First-principles data

With HSE, we obtain for AgPt₃ in No. 166 a density of states N(E) averaged over approximately EF ± 0.2 eV of 0.752 states/eV per atom and an average band velocity magnitude at EF of 5.839 10⁵ m/s.

With LDA, we obtain for the neutral V_Fe defect in Al₃PtFe₂ in No. 123 (vs. pure elements, 24 atoms/cell) (remark: doubtful: it includes the strain energy of another functional's geometry) an E_form of 1.11 eV.

With LDA, we obtain for the Ga_Cu defect (site 2 of 2) in Cu₃SbS₄ in No. 31 (1/12 substitution) (remark: doubtful: the average over energy may be far from the value at the Fermi level itself, and can even change the other way) a density of states N(E) averaged over approximately EF ± 0.4 eV of 0.336 states/eV per atom.

Calculations on the (010) surface plane of Fe₂YLaCGe₂ in No. 8 (t_film = 10.0 Å) with r²SCAN (remark: doubtful) yield a density of states N(E) averaged over approximately EF ± 0.2 eV of 0.417 states/eV per atom, a spin polarization near EF of 2.17 % and a largest on-site spin moment of 2.162 μB.

With GGA-PBEsol, we obtain for the (100) surface plane of MoTa₃ in No. 51 (t_film = 9.2 Å) a calculated energy gap of 0.00 eV.

Calculations on the Mn_Ti defect in CuMoTiZr in No. 216 (1/8 substitution) with vdW-DF2 (remark: doubtful) yield a substitution energy E_sub of 0.93 eV.

Calculations on Hf₃CdMg₂N₆ in No. 157 with AK13 yield an average high-frequency dielectric constant of 6.550, an isotropically averaged refractive index n(λ → ∞) of 2.559 and an extraordinary minus ordinary refractive index of -0.327.

With r²SCAN, we obtain for TaNb2Mo3 in P2/m a density of states N(E) averaged over approximately EF ± 0.4 eV of 0.703 states/eV per atom.

Calculations on the (101̄0) surface plane of In₃Rh₂La₃ in No. 189 (t_film = 6.6 Å) with vdW-DF-cx (remark: doubtful) yield a density of states N(E) averaged over approximately EF ± 0.2 eV of 0.791 states/eV per atom.

With mBEEF, we obtain for S substituting for O (site 5 of 7) in LaTi3O7 in P21/m (1 in 28) (remark: doubtful: the average over energy may be far from the value at the Fermi level itself, and can even change the other way) a density of states N(E) averaged over approximately EF ± 0.4 eV of 0.311 states/eV per atom.

Calculations on a (100) slab of CuAsSe₂ (around 8 Å in thickness, indices relative to the ordered structure's axes, outermost As exchanged for Bi) with HISS yield a calculated energy gap of 1.01 eV.

Calculations on IrCs₄O₄ in No. 12 with SevenNet-0 (machine-learned potential) yield a mean atomic volume of 26.5 Å3/atom.

With HSE, we obtain for the neutral V_La defect (next to 4 La and 12 Rh) in Rh₈La₃Sr in No. 160 (supercell of 36 atoms) a density of states N(E) averaged over approximately EF ± 0.4 eV of 0.536 states/eV per atom.

Calculations on Zn₂AgZr in No. 225 with GGA-PBEsol yield a B0 of 120 GPa.

With GGA-PBEsol, we obtain for the (100) surface plane of Al₄Cu₂Ag in No. 107 (t_film = 6.9 Å) (remark: doubtful: the cell's symmetry or starting geometry may have kept it from a lower structure) an average nearest-neighbor distance of 2.573 Å and a film thickness measured between the outermost atomic centers of 6.912 Å.

With r²SCAN, we obtain for the (101̄0) surface plane of Sn₂Pb₂SeTe₃ in No. 166 (t_film = 6.4 Å) a surface formation energy of 0.33 J m-2.

Calculations on Al₃PtNb₂ in No. 166 with HSE yield a density of states N(E) averaged over approximately EF ± 0.4 eV of 0.383 states/eV per atom, a shear modulus (VRH average) of 118.2 GPa, a Young's modulus E in the Hill approximation of 291.8 GPa, an elastic stiffness coefficient c11 of 320.2 GPa, an elastic stiffness coefficient c12 of 88.49 GPa and an elastic stiffness coefficient c13 of 114.0 GPa.

With LDA, we obtain for the Au_Rh defect (5-fold site) in ZnRh₃La₂Si₄ in No. 115 (1/12 substitution) a density of states N(E) averaged over approximately EF ± 0.4 eV of 0.582 states/eV per atom.

With optB88-vdW, we obtain for a neutral Ti vacancy (site 1 of 2) in Ti4AlC2S in P-6m2 (32-atom cell) a density of states N(E) averaged over approximately EF ± 0.4 eV of 0.413 states/eV per atom.

With r²SCAN, we obtain for the neutral V_Ir defect in IrCr₃Hf₂ in No. 194 (supercell of 36 atoms) a density of states N(E) averaged over approximately EF ± 0.4 eV of 0.929 states/eV per atom.

With r²SCAN, we obtain for the neutral Al_Ag defect (next to 4 Ag and 6 Al) in Al₇Ag₅Y in No. 5 (vs. pure elements, 26 atoms/cell) an E_form of 0.32 eV.

With HSE, we obtain for the (110) surface plane of Au₆PdMg in No. 69 (t_film = 9.3 Å) a vacuum work function of 4.90 eV.

Calculations on the (001) surface plane of Nb₈TaTi₂ in No. 12 (t_film = 12.3 Å) with HSE yield a vacuum work function of 3.66 eV.

Calculations on the (100) surface plane of D022 Pd₃V in No. 139 (t_film = 3.8 Å) with r²SCAN (remark: not the ground state; doubtful: it includes the strain energy of another functional's geometry) yield a surface formation energy of 1.81 J m-2.

Calculations on Sc2InS in R3m with MACE-MPA-0 (machine-learned potential) yield an elastic stiffness coefficient c44 of 45.36 GPa, a Poisson's ratio (Voigt–Reuss–Hill average) of 0.265, a polycrystalline longitudinal sound velocity of 5.001 km/s, an aggregate shear-wave velocity VS of 2.827 km/s and a θD from elastic constants of 338.6 K.

Calculations on the Ge_Ga defect (site 1 of 3) in AlGa₃P₂Sb₂ in No. 160 (1/12 substitution) with SOGGA (remark: doubtful: it includes the strain energy of another functional's geometry) yield a substitution energy E_sub of 1.03 eV.

Calculations on the neutral V_N defect (next to 3 Nb and 2 Ta) in ordered Ta₀.₅Nb₀.₅N in No. 150 (vs. pure elements, 36 atoms/cell) with r2SCAN+rVV10 yield an E_form of 3.73 eV.

With r²SCAN, we obtain for Ir₈SiO₁₅ in No. 1 (intermediate defect pair) (remark: doubtful: it includes the strain energy of another functional's geometry) an E(pair) − E(isolated defects) of -0.515 eV.

Calculations on an atomically thin sheet of SiTe in No. 36 (1 layer thick) with LDA yield an electron affinity of 4.21 eV.

Calculations on the (010) surface plane of AlGa₃Sc₂N₆ in No. 65 (t_film = 12.8 Å) with TM yield an electron affinity of 3.22 eV.

With HSEsol, we obtain for ScGeTaO₆ in No. 102 a calculated energy gap of 3.99 eV.

With r2SCAN+SOC, we obtain for the neutral Bᵢ defect in W₇Ta in No. 166 (supercell of 32 atoms) a density of states N(E) averaged over approximately EF ± 0.4 eV of 0.360 states/eV per atom.